Computed values

DFT (r2SCAN) gives USbTe(100) (space group P4/nmm) (film thickness 8.5 Å) a density of states within about 0.2 eV of the Fermi energy of 0.792 states/eV per atom, a near-E_F spin polarization of 61.18 % and a largest atomic spin magnetic moment of 2.626 μB.